First-principles data

r²SCAN+U run on BaCo2P4O14 [P-1] finished: energy above the ground-state hull = 13 meV per atom, mass density = 3.59 g/cc